First-principles data

## Nb-Mo-Ga compound Nb2MoGa2 [P4/mbm]
DFT (r2SCAN) results
reflectance (450 nm): 53 %
reflectance (550 nm): 52 %
reflectance (633 nm): 53 %
reflectance (650 nm): 52 %

## Sc4GeBiSe2 [P2/m]
DFT (r2SCAN) results
reflectance (450 nm): 38 %
reflectance (550 nm): 42 %
reflectance (633 nm): 42 %
reflectance (650 nm): 42 %

## Sc6Ge2PTe3 [C2/m]
DFT (r2SCAN) results
reflectance (450 nm): 38 %
reflectance (550 nm): 39 %
reflectance (633 nm): 44 %
reflectance (650 nm): 45 %

## SrAu [Cmcm]
DFT (r2SCAN) results
reflectance (450 nm): 33 %
reflectance (550 nm): 44 %
reflectance (633 nm): 57 %
reflectance (650 nm): 59 %

## La2Pd4GeAs3 [P-4m2]
DFT (r2SCAN) results
reflectance (450 nm): 43 %
reflectance (550 nm): 47 %
reflectance (633 nm): 44 %
reflectance (650 nm): 44 %

## Y4SnC2Bi [P-6m2]
DFT (r2SCAN) results
reflectance (450 nm): 44 %
reflectance (550 nm): 52 %
reflectance (633 nm): 55 %
reflectance (650 nm): 54 %

## La-Ir-Zn compound La3Ir2Zn3 [Cmcm]
DFT (r2SCAN) results
reflectance (450 nm): 52 %
reflectance (550 nm): 53 %
reflectance (633 nm): 53 %
reflectance (650 nm): 53 %

## Ba-Ca-Au compound BaCaAu2 [P63/mmc]
DFT (r2SCAN) results
reflectance (450 nm): 37 %
reflectance (550 nm): 46 %
reflectance (633 nm): 59 %
reflectance (650 nm): 62 %

## CoNi2As4 [C2/m]
DFT (r2SCAN) results
reflectance (450 nm): 52 %
reflectance (550 nm): 55 %
reflectance (633 nm): 56 %
reflectance (650 nm): 57 %

## Ca3Pd3Al8 [C2/m]
DFT (r2SCAN) results
reflectance (450 nm): 53 %
reflectance (550 nm): 60 %
reflectance (633 nm): 61 %
reflectance (650 nm): 61 %

## La-Cu-Zn compound LaCuZn [P-6m2]
DFT (r2SCAN) results
reflectance (450 nm): 47 %
reflectance (550 nm): 66 %
reflectance (633 nm): 72 %
reflectance (650 nm): 74 %

## Hf2MnCu [P4/mmm]
DFT (r2SCAN) results
reflectance (450 nm): 40 %
reflectance (550 nm): 49 %
reflectance (633 nm): 47 %
reflectance (650 nm): 47 %